pristine AlN (10-10) facet, surface Al atom (bonded to 3 N, and to Cl of the adsorbate; level with the adsorbate-free surface's top heavy atom) beside reacted AlMe2Cl (split into CH3AlCl (on Al and N) and CH3 (on Al)), adsorption density 1.08 nm⁻² by r2SCAN on r2SCAN+rVV10 geometries (remark: other products may be lower) → ground-state Bader charge of Al 2.38 e, Bader charge on core-ionised Al, counting the hole's positive charge 2.60 e
α-Al2O3 [R-3c], Si atom occupying an Al lattice site, charge +1, atom: Al with 6 O at 1.83 to 2.00 Å, 2.6 Å from the defect by DFT (r2SCAN) → ground-state Bader charge of Al 2.51 e, Δq_Bader(Al) relative to the pristine bulk 0.00 e
hydroxylated MgO(111) (13.1 bridging OH/nm²), Al atom (bonded to 2 C and Cl, and to O of the surface) of intact adsorbed AlMe2Cl, adsorption density 1.09 nm⁻² by r2SCAN on r2SCAN+rVV10 geometries → ground-state Bader charge of Al 2.35 e, Bader charge on core-ionised Al, counting the hole's positive charge 2.48 e, adsorbate Bader electron gain in the core-hole state (overstates charge transfer) 0.17
NTa [P-6m2], Al diffusing by the vacancy mechanism, occupying the N lattice site, associated with a missing N atom by DFT (r2SCAN) → QTAIM (Bader) net atomic charge of Al at the saddle point 1.51 e, local magnetic moment on Al in the transition state 0.05 μ_B, V_rel (saddle point) 15.5 Å^3, minimum Al-Ta distance at the transition state 2.33 angstrom, minimum Al-N distance at the transition state 2.96 angstrom
pristine NiAl (110) facet, surface Al atom (bonded to 6 Ni and 2 Al, and to N of the adsorbate; 0.2 Å above the adsorbate-free surface's top heavy atom; one of 2 alike) beside intact adsorbed SiH(NMe2)3, adsorption density 1.08 nm⁻² by r2SCAN on r2SCAN+rVV10 geometries (remark: at best metastable, as a reacted form is lower) → ground-state Bader charge of Al 1.64 e, Bader charge on core-ionised Al, counting the hole's positive charge 0.17 e
pristine RuAl (110) facet, surface Al atom (bonded to 6 Ru and 3 Al, and to In of the adsorbate; level with the adsorbate-free surface's top heavy atom; one of 2 alike) beside reacted InMe3 (split into CH3In (on Al and Ru) and 2 × CH3 (on Al and Ru)), adsorption density 1.00 nm⁻² by r2SCAN on r2SCAN+rVV10 geometries (remark: other products may be lower) → ground-state Bader charge of Al 1.71 e, Bader charge on core-ionised Al, counting the hole's positive charge 0.24 e, spread of the Al 2p3/2 initial-state shifts across like atoms (highest minus lowest) 0.06 eV
fluorinated monoclinic HfO2(-111), with 18.3 F per nm², Al atom (in CH3Al; bonded to C, and to 3 F of the surface) of reacted AlMe3 (split into CH3Al (on F) and C2H6 (with no bond to the surface)), coverage 0.76 per nm² by r2SCAN on r2SCAN+rVV10 geometries (remark: the surface is metastable, as it has a lower form; other products may be lower) → ground-state Bader charge of Al 2.43 e, Bader charge on core-ionised Al, counting the hole's positive charge 2.78 e, adsorbate Bader electron gain in the core-hole state (overstates charge transfer) 0.27
SiC [P63mc], Al on C's site at the triple Shockley stacking fault (5,3) on (0001), 4H polytype, Zhdanov numbers counted towards the Si face, charge -1 by r2SCAN (VASP) → Q_Bader(Al), site nearest the fault plane 1.9 e, minimum Al–Si separation for the site nearest the fault plane 2.178 angstrom, off-center displacement of Al at the site closest to the fault plane 0.03 angstrom, Bader charge of Al far from the fault 1.9 e, minimum Al–Si distance far from the fault plane 2.175 angstrom, Al off-site displacement (far from the fault plane) 0.01 angstrom
B2Ta [P6/mmm], Al atom occupying a Ta lattice site by DFT (r2SCAN) → Al Bader charge 2.45 e, Al site moment, m(Al) 0.0 μ_B, defect relaxation volume -2.0 Å^3, closest Al-B contact 2.40 angstrom, closest Al-Ta contact 3.09 angstrom
Al_i in amorphous Ru37Ta37N26, initially placed in the largest voids and relaxed, averaged over sites by DFT (r2SCAN) (remark: a learned potential made the glass) → Q_B(Al), relaxed site 2.42 e, QTAIM atomic volume of Al at the equilibrium position 3.9 Å^3, on-site magnetic moment of aluminum in its relaxed configuration 0.0 μ_B, minimum interatomic distance to Al at its resting site 1.96 angstrom
Al/1T-PtSe2 monolayer with one upper-face Se monovacancy (one Al atom, no substrate), deposited from above, final relaxed position by r2SCAN+rVV10 → net Bader charge of Al 2.05 e, Hirshfeld magnetic moment of Al 0.03 μ_B, total magnetic moment 1 μ_B, shortest Al–Pt distance d_min 2.33 angstrom
clean Ru(0001), Al atom (in CH3Al; bonded to C, and to 3 Ru of the surface) of reacted AlMe3 (split into CH3Al (on Ru) and 2 × CH3 (on Ru)), adsorption density 0.99 nm⁻² by r2SCAN on r2SCAN+rVV10 geometries (remark: other products may be lower) → ground-state Bader charge of Al 1.78 e, Bader charge on core-ionised Al, counting the hole's positive charge 0.78 e, adsorbate Bader electron gain in the core-hole state (overstates charge transfer) 1.83
added Al atom in a-SiBCN (8% H), charge state +1, averaged over the lowest-energy site in each cell by DFT (r2SCAN) (remark: the glass is a bond-switching model; the guest binds to a flaw of the glass in some cells) → net Bader charge of Al 2.51 e, total magnetic moment 0 μ_B
GaInO4Zn [P2/m], complex of an Al atom occupying a Ga lattice site and an O self-interstitial, Ga and Zn ordered in rows, charge +2, atom: Al with 5 O at 1.77 to 1.99 Å, part of the defect by DFT (r2SCAN) → ground-state Bader charge of Al 2.50 e
N3Ta4 [I4/mmm], Al diffusing by the vacancy mechanism, alloy with ordered site occupancy, diffusing atom at a Ta lattice site, forming a pair with a missing Ta atom by DFT (r2SCAN) → QTAIM (Bader) net atomic charge of Al at the saddle point 2.32 e, local magnetic moment on Al in the transition state 0.0 μ_B, V_rel (saddle point) -6.0 Å^3, minimum Al-N distance at the transition state 2.03 angstrom
TiN(001)/amorphous Al2O3/TiN(001) with an excess of 5.2 O atoms nm⁻², Al atom (bonded to 4 O at 1.78 to 1.80 Å; 3.2 Å into the amorphous Al2O3 from the electrode's outer plane) in a stack by DFT (r2SCAN) (remark: one small model of the interface; the stack has a lower, rebuilt form) → ground-state Bader charge of Al 2.58 e, electron gain Δn at the core-hole site (bands within ~1 eV of E_F) 0.00
amorphous Al2O3 between Ru(0001) electrodes, Al atom (bonded to 4 O at 1.74 to 1.77 Å; 4.4 Å into the amorphous Al2O3 from the electrode's outer plane) in a stack by DFT (r2SCAN) (remark: one small model of the interface; the stack has a lower, rebuilt form) → ground-state Bader charge of Al 2.58 e, electron gain Δn at the core-hole site (bands within ~1 eV of E_F) 0.00
α-cristobalite SiO2(101) surface with 4.9 single silanol groups per nm², Al atom (bonded to 4 C) of intact adsorbed Al2Me6, adsorption density 0.61 nm⁻² by r2SCAN on r2SCAN+rVV10 geometries (remark: partly dissociated, with a bond stretched by over 18%) → ground-state Bader charge of Al 2.27 e, Bader charge on core-ionised Al, counting the hole's positive charge 2.25 e, adsorbate Bader electron gain in the core-hole state (overstates charge transfer) 0.07
extra aluminum atom in amorphous SiO2 with an OH content of one group per six Si atoms, charge state +3, averaged over the lowest-energy site in each cell by DFT (r2SCAN) (remark: the glass is a bond-switching model) → net Bader charge of Al 2.61 e, total magnetic moment 0 μ_B